DFT results

According to rev-vdW-DF2//r2SCAN+rVV10, the removal of one surface atom as SiCl4(g) on (2×1) Si(100) with H on every dimer atom, one each, plus 5.1 adsorbed HCl per nm² (1.18 nm² supercell) (remark: not checked against measurements; a rebuilt layer, which a real surface needn't reach; an upper bound) has a lowest-energy removal cost among the sites examined, any ligands taken off the surface of 2.34 eV. According to scalar-relativistic r2SCAN, the Na–Sb pair (neutral atoms, isolated) (lowest state found, referenced to the free atoms) (remark: not checked against measurements) has an energy relative to the separated atoms at R = 0.5 Å of 1081.6 eV, an energy relative to the separated atoms at R = 0.6 Å of 621.7 eV, an energy relative to the separated atoms at R = 0.7 Å of 384.6 eV, an energy relative to the separated atoms at R = 0.8 Å of 247.4 eV, an energy relative to the separated atoms at R = 0.9 Å of 155.9 eV and an energy relative to the separated atoms at R = 1 Å of 98.15 eV. According to LAK on r2SCAN geometries, a Ga atom (neighbours O at 1.82, 1.83, 1.92 and 1.92 Å; nearest metal Zn at 2.84 Å; 7.72 Å from the defect) at an O vacancy holding one H (charge 0; as H on metal; the missing O was bonded to 2 Ga and 2 Zn; nearest metals Zn at 1.9 Å, Zn at 2.0 Å, Ga at 2.4 Å, Ga at 2.4 Å and Zn at 3.1 Å) in amorphous ternary oxide containing gallium and zinc in a mole ratio of 1 to 1 (remark: a learned potential made the glass; this form is never the stable one in HSE06) has a site-projected s spin magnetisation (PAW sphere) of 0.003 electrons, a p component of the local spin magnetization in the PAW sphere of 0.002 electrons and a net spin of d character in the atom's projector augmented-wave sphere of 0.000 electrons. At the PBE0-D3(BJ) on r2SCAN+rVV10 geometries level, the reaction Si-CH3 + H2S → Si-SH + CH4 of one molecule with one Si-CH3 bond in low-k organosilicate glass (SiCOH) with a 2:3 CH3:Si ratio (Si27C18O45H54 supercell) (min. found across such bonds) (remark: the same calculation in r2SCAN+rVV10 missed its lab check on reaction energies; the glass is a bond-switching model) shows an overall reaction energy from the separated molecule and glass to the reacted glass and gaseous by-product (negative if exothermic) of -0.74 eV. According to r2SCAN + T-matrix and Boltzmann transport, the Ta(B) defect in c-boron nitride (charge q = 0, 2S = 2, n_def = 1×10²⁰ cm⁻³) (remark: this method missed its lab check; leaves out scattering by the defect's spin or reorientation) has an average defect scattering rate of 3 THz phonons from the force-constant difference alone of 1.2 ns⁻¹, an average defect scattering rate of 4 THz phonons from the force-constant difference alone of 4.9 ns⁻¹, an average defect scattering rate of 6 THz phonons from the force-constant difference alone of 78 ns⁻¹, an average defect scattering rate of 8 THz phonons from the force-constant difference alone of 620 ns⁻¹, an average defect scattering rate of 12 THz phonons from the force-constant difference alone of 150 ns⁻¹ and an average defect scattering rate of 16 THz phonons from the force-constant difference alone of 140 ns⁻¹. At the r2SCAN on r2SCAN+rVV10 geometries level, a C atom (bonded to 3 H and C; one of 3 alike) of intact adsorbed tBuCOOH on pristine Ru(0001) (adsorption density 0.99 nm⁻²) shows an initial-state Bader charge of C (no core hole) of -0.03 e and a range (max − min) of C 1s shifts over like atoms in the initial-state approximation of 0.22 eV. According to HSE06 on r2SCAN+rVV10 geometries, wurtzite GaN containing 58.3 at.% scandium relative to total cations (fully relaxed, one Sc28Ga20N48 SQS, lowest unconstrained polarization switching pathway found for 48 f.u.) (remark: not checked against measurements) has a barrier height for polarization switching of 26.5 meV per formula unit. According to r²SCAN, the B interstitial at the (101)[010] symmetric tilt GB of θ-CuAl2 (boundary loaded with 1.08 solute atoms per nm²) (remark: not checked against measurements; a lower structure of the clean boundary exists) has a lowest segregation energy relative to the same kind of site in bulk CuAl2 (negative if bound) of -0.39 eV.